## zinc-blende GaAs in F-43m, vacancy on the arsenic sublattice neighboring a vacancy on the gallium sublattice, charge +1, spin 1/2, about Cs symmetry, nucleus: As with 3 Ga at 2.45 Å, with the most spin
DD-PBE0 on HSE06 geometries results
remark: sensitive to the k-mesh; rough, as it's sensitive to the k-mesh
quadrupole coupling constant e²qQ/h of ⁷⁵As: 57.6 MHz